HSE06@PBE run on antifluorite Na2Se [Fm-3m] finished: calculated smallest direct gap = 2.959 eV